Calculated properties

Q: What does SCAN+rVV10 give for Nb8Pd [Fmmm]?
A: The mean atomic volume is 17 Å^3/atom.

Task: estimate the r2SCAN+D3(BJ)-ATM result for Ge2H6O2Se [Cmcm] (on the lattice of Ge2H6O2S) (remark: doubtful).
Answer: harmonic mean of the directional hole effective masses 1.238 m0